Calculated properties

The 193Ir Mössbauer effect in monoclinic IrSiSe (space group P21/c) was studied in r2SCAN meta-GGA, where its Ir IS vs. Ir metal equals -0.08 mm/s.